We ran r²SCAN+U on Co2CrBr6 [Pnnm] and found that its formation energy is -0.7 eV per atom. We ran DFT-r2SCAN on (C6H2O2Cl2)(Br2) [P-1, #2] and found that its calculated least direct gap is 1.43 eV. When ordered Cs0.5Rb0.5Cl [R-3m, #166] is calculated with DFT-r2SCAN, the electronic permittivity by r2SCAN is 2.33. When KPt2Se3 [R-3m, #166] is calculated with DFT-HSE06, the calculated least direct gap is 1.62 eV. We ran DFT-r2SCAN on LiLa(CO3)2 [C2/c, #15] and found that its magnetic moment is 0.0 μB per atom. When CsCu2VSe4 [Ama2, #40] is calculated with DFT-PBEsol, the magnetic moment is 0.0 μB per atom. We ran DFT-PBE on Ba2GdBiO6 [C2/m] and found that its formation energy is -2.4 eV per atom. We ran DFT-r2SCAN on KNaCrO4 [P-1, #2] (non-spin-polarized) and found that its bulk modulus is 24 GPa. We ran r²SCAN+D4 on PI3Cl2 [Pmmn, #59] and found that its magnetic moment is 0.0 μB per atom. When LaMn3N [Pm-3m, #221] is calculated with DFT-r2SCAN, the density is 6.91 g/cm³, the energy above competing phases is 602 meV/atom, the cohesive energy is 3.69 eV/atom and the states at Fermi level is 0.21 per eV per atom. We ran DFT-PBE on Cs2NaRhCl6 [Fm-3m, #225] and found that its volume is 29 Å³ per atom. When IrAu3Zn5 [I4mm] is calculated with DFT-r2SCAN, the volume is 15 Å³ per atom.